DFT results

1. CuGaC4N4 (#215), +1.5% uniaxial deformation along [111]: DFT (LDA) ε∞ (isotropic average) 2.839, long-wavelength index of refraction (isotropic average) 1.685, Δn (ne − no) 0.015
2. NaLiAg2HfS4 (P-42m): DFT (r2SCAN) ε∞ (isotropic average) 4.096, long-wavelength index of refraction (isotropic average) 2.024, Δn (ne − no) -0.177
3. Ra4As3PH4 (#160): DFT (r2SCAN) (remark: doubtful) ε∞ (isotropic average) 5.901, long-wavelength index of refraction (isotropic average) 2.429
4. Rb2LiIrI4Br2 (#12): DFT (PBEsol) ε∞ (isotropic average) 4.226, long-wavelength index of refraction (isotropic average) 2.056
5. Y2InGaN4 (Amm2): DFT (r2SCAN) ε∞ (isotropic average) 6.597, long-wavelength index of refraction (isotropic average) 2.568
6. MgCd3S2Se2 (R3m), at 1.5 GPa: DFT (PBEsol) (remark: doubtful) ε∞ (isotropic average) 6.368, long-wavelength index of refraction (isotropic average) 2.523
7. CdAsS2Br (#12): DFT (PBEsol) (remark: doubtful) ε∞ (isotropic average) 9.334, long-wavelength index of refraction (isotropic average) 3.055
8. Cs4H4Se3S (Cm): DFT (PBEsol) ε∞ (isotropic average) 3.143, long-wavelength index of refraction (isotropic average) 1.773
9. NaLiHg2I6 (#8): DFT (PBEsol) ε∞ (isotropic average) 5.187, long-wavelength index of refraction (isotropic average) 2.277
10. Y3Sc2InN6 (#12), +1.2% uniaxial deformation along [010]: DFT (r2SCAN) (remark: doubtful) ε∞ (isotropic average) 8.643, long-wavelength index of refraction (isotropic average) 2.940
11. MgPbAsP (#24): AK13 (remark: doubtful) ε∞ (isotropic average) 10.12, long-wavelength index of refraction (isotropic average) 3.180
12. ScBiV2O8 (I-4m2): DFT (PBEsol) ε∞ (isotropic average) 5.577, long-wavelength index of refraction (isotropic average) 2.362, Δn (ne − no) 0.273